Simulation summary

elementary step PH* → H* + P* on the Si-terminated (011) facet of IrSi (indexed in the cell with b < a < c) / r²SCAN+rVV10//rev-vdW-DF2 (remark: not checked against measurements) / surface reaction energy ΔE, each adsorbate in its own cell -0.15 eV
SiF(a) → F(a) + Si(a) dissociation step on the Ir(211) facet / RPBE//rev-vdW-DF2 (remark: not checked against measurements) / surface reaction energy ΔE, each adsorbate in its own cell 1.28 eV
hydrogenated amorphous silicon carbonitride (a-SiCN:H, 39 at.% H, Si₃₆N₂₂C₂₈H₅₄ cell), reaction Si-H + CH3OH → Si-OCH3 + H2 of one molecule with one Si-H bond, a single 1.49 Å bond taken as typical, Si under attack has 2 Si–H and 2 Si–C bonds, leaving H is bonded to 1 Si / r²SCAN on r²SCAN+rVV10 geometries (remark: the same calculation in r2SCAN+rVV10 missed its lab check on reaction energies; the glass is a bond-switching model) / reaction energy E_rxn (w.r.t. the isolated molecule and bare glass, by-product outgassed, negative if downhill) -0.74 eV
splitting of SiHCH₂CHCH₂* into CH₂CHCH₂* + SiH* on the mixed cobalt/silicon-terminated CoSi(100) surface / rev-vdW-DF2 (remark: not checked against measurements) / surface reaction energy ΔE, each adsorbate in its own cell 0.33 eV